DFT results

Compound, Symmetry, Case, Functional, Remark, Formation energy [eV]
GeSiC, "P3m1, No. 156", "Si_C (q = 0) (next to 1 Ge and 3 Si), 24-atom supercell, elemental reference states", GGA-PBEsol, doubtful, 0.98